At the PBE0-D3(BJ)//ωB97X-D3(BJ) level, the gas-phase dissociation SnH2Et → SnH2 + C2H5 (remark: not checked against measurements) shows a BDE(0 K) of 1.56 eV.
According to PBE0-D3(BJ)//ωB97X-D3(BJ), the gas-phase dissociative ionization e⁻ + BH2(NHMe) → BH2⁺ + NHMe + 2 e⁻ (remark: not checked against measurements) has a thermochemical threshold at 0 K of 14.17 eV.
At the rev-vdW-DF2 level, CH<sub>3</sub>O_ads on ruthenium (0001) shows a d(O_ads–Ru_surf), shortest of 2.15 angstrom, an intramolecular C–H bond length of the adsorbed species of 1.10 angstrom and an intramolecular C–O bond length of the adsorbed species of 1.44 angstrom.
According to r2SCAN meta-GGA, Ta<sub>Hf</sub> in ferroelectric orthorhombic HfO<sub>2</sub> (ground-state structure at each charge state q) (remark: not checked against measurements) has a lowest of the three principal elastic dipole components, charge +1, Fermi level pinned to the VBM (positive = lattice dilation) of -7.1 eV, a middle eigenvalue of the elastic dipole tensor, charge state +1, E<sub>F</sub> at the valence band maximum (positive for lattice expansion) of -5.3 eV and a P<sub>1</sub> in the +1 charge state for E<sub>F</sub> = E<sub>v</sub> (elastic dipole principal values ordered P<sub>1</sub> ≥ P<sub>2</sub> ≥ P<sub>3</sub>, positive for dilatation of the crystal) of -1.8 eV.